A Se atom occupying a Te lattice site in LuAgTe2 (P-3m1) (1 in every 18 substituted) was studied in r2SCAN+D3(BJ)-ATM, where its calculated largest gap near E_F equals 0.911 eV and its calculated energy gap between occupied and unoccupied states equals 0.911 eV.
Within evGW0@r2SCAN, a Co atom occupying a B lattice site (4-fold site) in MgB4 (Pnma) (1 in every 32 substituted) is found to have a calculated largest gap near E_F of 0.761 eV and a calculated energy gap between occupied and unoccupied states of 0.761 eV.